Calculated properties

r2SCAN+rVV10 run on a shorted capacitor of wurtzite Al0.67Sc0.33N (0001) between Ti-ended TiN(111) electrodes, 8 cation planes thick, ordered alloy with zigzag chains of the rarer cation, rock-salt TiN strained to fit the film, single domain, with Si in place of all the outermost cations at its top interface, polarized away from the top interface, planes counted from the interface that the polarization points away from (remark: not checked against measurements; the electrode is strained by up to 5.6%; an interface reacted) finished: out-of-plane polar displacement of cations relative to anions in cation layer 7 = 0.56 angstrom, out-of-plane polar displacement of cations relative to anions in cation layer 8 = 0.59 angstrom